compound; symmetry; system; theory; remark; result
ceria (CeO2); Fm-3m; N substituting for O, 12.5% N; DFT-PBE; -; net spin moment of the cell 1 μB
NaSnP; Cmc21; Ge substituting for P, under +1% of biaxial strain in the (10-10) plane (on the ordered crystal's own axes), 1 in 8; SCAN; doubtful: the moment doesn't fit the electron count, so bands are partly filled on this k-mesh; "net spin moment of the cell 0.694 μB; largest spin moment on one atom 0.098 μB"
CrAlO2Cl2; Pmm2; Mn_Cr, 1 out of 4; vdW-DF-C09; -; "net spin moment of the cell 13 μB; largest spin moment on one atom 3.806 μB"
GeSi2N4; Pm; V_N^× (site 6 of 8), simulation box of 28 atoms; DFT-PBEsol; doubtful; "net spin moment of the cell 0.403 μB; largest spin moment on one atom 0.053 μB"
CuPt-type InGaP2; -; In_P^× (next to 1 Ga and 3 In), simulation box of 28 atoms; DFT-PBEsol; doubtful; "net spin moment of the cell 0.119 μB; largest spin moment on one atom 0.017 μB"
GaAlP2; Pm; V_Ga^× (site 3 of 3), simulation box of 24 atoms; DFT-PBEsol; doubtful; "net spin moment of the cell 0.102 μB; largest spin moment on one atom 0.022 μB"
ScInSi2O7; C2; Cd_In, 1 out of 4; DFT-r2SCAN; -; "net spin moment of the cell 1 μB; largest spin moment on one atom 0.141 μB"
SnSi5N8; R-3m; V_N^× (next to 4 Si), simulation box of 28 atoms; DFT-r2SCAN; -; "net spin moment of the cell 0.999 μB; largest spin moment on one atom 0.222 μB"
SnSi3O8; Cmmm; N_O (next to 2 Si and 1 Sn), dopant: N, 12.5%; DFT (LDA); -; net spin moment of the cell 1 μB
wulfenite (PbMoO4); -; Nb_Mo, 1 out of 4; AM05; doubtful; "net spin moment of the cell 0.001 μB; largest spin moment on one atom 0.000 μB"
Na3HfF8; Cmcm; H_i^×, simulation box of 24 atoms; rSCAN; -; "net spin moment of the cell 1 μB; largest spin moment on one atom 0.459 μB"
In3AlP3Sb; Amm2; Al_Sb^×, simulation box of 32 atoms; DFT-PBE; doubtful; "net spin moment of the cell 0.464 μB; largest spin moment on one atom 0.035 μB"
YScGaN3; P3m1; Zn_Ga, 1 out of 4; DFT-HSE06; doubtful; "net spin moment of the cell 0.250 μB; largest spin moment on one atom 0.031 μB"
Al3NP2; P3m1; Ge substituting for N, 1 in 4; DFT-r2SCAN; -; "net spin moment of the cell 1.001 μB; largest spin moment on one atom 0.252 μB"
NaLaZr2O6; Imm2; neutral Na-on-La antisite, 40-atom cell; DFT-PBEsol; -; "net spin moment of the cell 1.973 μB; largest spin moment on one atom 0.179 μB"
SrCaW2O8; I-4; Ta_W (site 1 of 2), 1 out of 4; DFT-PBEsol; -; "net spin moment of the cell 1 μB; largest spin moment on one atom 0.153 μB"
Mg3HgO4; Cmmm; neutral Hg vacancy, 32-atom cell; DFT-PBE; -; "net spin moment of the cell 2 μB; largest spin moment on one atom 0.156 μB"
SiGe3; P-6m2; V_Ge^× (site 1 of 3), simulation box of 32 atoms; DFT-PBEsol; doubtful; "net spin moment of the cell 0.330 μB; largest spin moment on one atom 0.024 μB"
GeSi5N8; R-3m; V_Si^× (6-fold site), simulation box of 28 atoms; DFT-PBE; doubtful: the moment doesn't fit the electron count, so bands are partly filled on this k-mesh; "net spin moment of the cell 0.707 μB; largest spin moment on one atom 0.128 μB"
WMo3Se8; P-6m2; Mo_Se^× (site 1 of 4), simulation box of 36 atoms; DFT-PBE; -; "net spin moment of the cell 1.997 μB; largest spin moment on one atom 1.363 μB"
half-Heusler ScNiSb; F-43m; Sc_i^×, simulation box of 24 atoms; DFT-r2SCAN; doubtful: the moment doesn't fit the electron count, so bands are partly filled on this k-mesh; "net spin moment of the cell 1.725 μB; largest spin moment on one atom 0.438 μB"
Mn3O4; I41/amd; V_Mn^× (site 1 of 2), simulation box of 28 atoms; DFT-PBE; not the ground state; "net spin moment of the cell 44.99 μB; largest spin moment on one atom 3.855 μB"
4H-SiC; -; C_i^×, simulation box of 32 atoms; optB86b-vdW; doubtful: the moment doesn't fit the electron count, so bands are partly filled on this k-mesh; "net spin moment of the cell 0.836 μB; largest spin moment on one atom 0.192 μB"
pyrochlore La2Ti2O7; -; Sb_Ti, 1 out of 8; AM05; doubtful: the moment doesn't fit the electron count, so bands are partly filled on this k-mesh; "net spin moment of the cell 0.533 μB; largest spin moment on one atom 0.096 μB"
AgCrS2; R3m; V_Ag^×, 28-atom supercell at -2% (0001) epitaxial strain; LAK; -; "net spin moment of the cell 20 μB; largest spin moment on one atom 2.969 μB"
Ga2Al2SbPAs2; Fmm2; V_Ga^×, simulation box of 32 atoms; DFT-r2SCAN; doubtful: the moment doesn't fit the electron count, so bands are partly filled on this k-mesh; "net spin moment of the cell 0.525 μB; largest spin moment on one atom 0.109 μB"
In2AlP2Sb; P3m1; V_In^× (site 1 of 4), simulation box of 36 atoms; DFT-PBE; doubtful: the moment doesn't fit the electron count, so bands are partly filled on this k-mesh; "net spin moment of the cell 0.520 μB; largest spin moment on one atom 0.253 μB"
Sn3TiS4Se4; P3m1; Sc_Sn (site 3 of 3), 1 out of 12; r2SCAN+D3(BJ); doubtful: the moment doesn't fit the electron count, so bands are partly filled on this k-mesh; "net spin moment of the cell 0.547 μB; largest spin moment on one atom 0.043 μB"
polar orthorhombic ZrO2; -; V_Zr^×, simulation box of 24 atoms; SCAN; -; "net spin moment of the cell 4 μB; largest spin moment on one atom 0.780 μB"
Ga2PAs; F-43m; neutral P-on-Ga antisite (next to 4 P), 32-atom cell; revPBE; doubtful; "net spin moment of the cell 0.189 μB; largest spin moment on one atom 0.022 μB"
LaYAl2O6; R32; Hf_Y, 1 out of 4; DFT-PBE; -; "net spin moment of the cell 0.924 μB; largest spin moment on one atom 0.396 μB"
WMoO6; -; Ta_W in a sheet, 1 out of 4; DFT-PBE; doubtful; "net spin moment of the cell 0.493 μB; largest spin moment on one atom 0.218 μB"